Computed values

## reaction in water of the H₂PO₄⁻ anion with the silicon nitride model compound Si(NH₂)₃-NHSiH₃ to break the Si–N bond, plus 3 explicit H2O, etchant conc. 1 M, proceeding associatively
PBE0-D3(BJ)/SMD//B3LYP-D4 results
remark: this method missed its lab check
ΔG_RC relative to isolated reactants (T = 25 °C): -0.2 kJ mol⁻¹
free energy of the Si–O bond-forming transition state TS1 relative to the isolated reactants at 25 °C: 28.6 kJ mol⁻¹
relative free energy ΔG of the adduct IM1 at 25 °C (separated reactants taken as zero): -21.9 kJ mol⁻¹
free energy of the hydrogen-transfer transition state TS2 with respect to the isolated reactants at 25 °C: -15.7 kJ mol⁻¹
Gibbs free energy of the second intermediate (adduct) relative to the separated reactants at 25 °C: -15.1 kJ mol⁻¹
TS3 free energy vs. free reactants (Si-N bond rupture, 25 °C): 3.2 kJ mol⁻¹

## the aqueous cleavage of the Si-O bond of Si(OSiH3)2(CH3)-OSiH3 (a cluster model of a low-k organosilicate) by OH⁻, 3 further explicit waters, etchant at 1 mol/L, associative path
LC-ωPBE-D3(BJ)/SMD//B3LYP-D4 results
remark: this method missed its lab check
ΔG_RC relative to isolated reactants (T = 25 °C): 46.9 kJ mol⁻¹
free energy of the Si–O bond-forming transition state TS1 relative to the isolated reactants at 25 °C: 65.9 kJ mol⁻¹
free energy of the adduct intermediate relative to the isolated reactants at 25 °C: 32.5 kJ mol⁻¹
Gibbs energy at 25 °C of the second transition state, where the silicon–oxygen bond breaks, referenced to infinitely separated reactants: 48.8 kJ mol⁻¹
Gibbs free energy change from the separated reactants to the product complex at 25 °C: -0.2 kJ mol⁻¹

## aqueous cleavage of the Si-O bond of Si(CH3)-O at a corner of the cage Si4O6, whose other corners bear H (a cluster model of a low-k organosilicate) by HF2⁻, plus 3 explicit H2O, etchant conc. 1 M, proceeding associatively
PBE0-D3(BJ)/SMD//B3LYP-D4 results
remark: this method missed its lab check
ΔG_RC relative to isolated reactants (T = 25 °C): 31.6 kJ mol⁻¹
free energy of the Si–F bond-forming transition state TS1 relative to the isolated reactants at 25 °C: 53.4 kJ mol⁻¹
free energy of the adduct intermediate relative to the isolated reactants at 25 °C: 35.9 kJ mol⁻¹
relative Gibbs energy of TS2 at 25 °C (Si-O cleavage and 2 H transfers, separated reactants set to zero): 41.5 kJ mol⁻¹
Gibbs free energy change from the separated reactants to the product complex at 25 °C: -40.9 kJ mol⁻¹

## bond-breaking attack by aqueous F⁻, with NH₄⁺ present, on the Si–O bond of the low-k SiOCH model cluster Si(CH₃)(OH)₂–OSiH₃, 3 additional explicit water molecules, 1 M preassociated etchant, associative pathway
ωB97M-V/SMD//B3LYP-D4 results
remark: this method missed its lab check
ΔG_RC relative to isolated reactants (T = 25 °C): 13.1 kJ mol⁻¹
free energy of the Si–F bond-forming transition state TS1 relative to the isolated reactants at 25 °C: 51.1 kJ mol⁻¹
free energy of the adduct intermediate relative to the isolated reactants at 25 °C: 36.9 kJ mol⁻¹
Gibbs energy at 25 °C of the second transition state, where the silicon–oxygen bond breaks, referenced to infinitely separated reactants: 64.4 kJ mol⁻¹
Gibbs free energy change from the separated reactants to the product complex at 25 °C: 30.4 kJ mol⁻¹

## wet chemical oxidation of the Ge-Si bond in SiGe (cluster model Ge(SiH₃)F₂-SiH₃) by HO₂⁻ in water, multistep oxidation in 1 M etchant with 3 extra explicit solvent waters
ωB97M-V/C-PCM//B3LYP-D4 results
remark: this method missed its lab check
ΔG_RC relative to isolated reactants (T = 25 °C): 3.6 kJ mol⁻¹
relative free energy ΔG of the adduct IM1 at 25 °C (separated reactants taken as zero): -40.6 kJ mol⁻¹
Gibbs energy of the second transition state relative to the separated reactants (Si-O forms, Ge-Si breaks and Ge-O breaks, 25 °C): 10.8 kJ/mol
Gibbs free energy of the second intermediate (bond cleaved, nothing in its place) relative to the separated reactants at 25 °C: -65.0 kJ mol⁻¹
Gibbs energy of the third transition state relative to the separated reactants (Ge-O forms and O-O breaks, 25 °C): -17.3 kJ/mol
Gibbs free energy change from the separated reactants to the product complex at 25 °C: -515.1 kJ mol⁻¹

## aqueous cleavage of the Si-H bond of Si(AsH2)(SiH3)(OH)-H (a cluster model of silicon with arsenic) by F⁻, plus 3 explicit H2O, etchant conc. 1 M, proceeding associatively
LC-ωPBE-D3(BJ)/SMD//B3LYP-D4 results
remark: this method missed its lab check
ΔG_RC relative to isolated reactants (T = 25 °C): 22.9 kJ mol⁻¹
free energy of the Si–F bond-forming transition state TS1 relative to the isolated reactants at 25 °C: 50.7 kJ mol⁻¹
relative free energy ΔG of the adduct IM1 at 25 °C (separated reactants taken as zero): 32.6 kJ mol⁻¹
Gibbs energy at 25 °C of the second transition state, where the silicon–hydrogen bond breaks, referenced to infinitely separated reactants: 96.1 kJ mol⁻¹
Gibbs free energy change at 25 °C from the separated reactants to the second intermediate, with the bond broken and a new group bonded to the central atom: 72.2 kJ mol⁻¹
Gibbs free energy change from the separated reactants to the product complex at 25 °C: -32.8 kJ mol⁻¹

## aqueous Ge-H bond oxidation with AcOOH as the oxidant in the Ge(SiH₃)₃-H cluster used to model SiGe, 3 extra explicit waters, c(etchant) = 1 mol/L, oxidation in one step
LC-ωPBE-D3(BJ)/SMD//B3LYP-D4 results
remark: this method missed its lab check
ΔG_RC relative to isolated reactants (T = 25 °C): 21.7 kJ mol⁻¹
Gibbs energy at 25 °C of the activated complex (forming Ge···O and H···O, breaking Ge···H and O···O) minus that of the isolated reactants: 145.0 kJ mol⁻¹
Gibbs free energy change from the separated reactants to the product complex at 25 °C: -332.5 kJ mol⁻¹

## aqueous oxidation of the Si-C bond of Si(OH)3-CH2SiH3 (a cluster model of SiC or SiCO) by H2SO5, stepwise oxidation by 1 molar preassociated etchant with 3 added explicit waters
ωB97M-V/C-PCM//B3LYP-D4 results
remark: this method missed its lab check
ΔG_RC relative to isolated reactants (T = 25 °C): 9.2 kJ mol⁻¹
ΔG(separated reactants → TS1) for Si-O formation with 2 H transfers at 25 °C: 57.1 kJ mol⁻¹
free energy of the adduct intermediate relative to the isolated reactants at 25 °C: 59.7 kJ mol⁻¹
Gibbs free energy change from the separated reactants to the product complex at 25 °C: -312.3 kJ mol⁻¹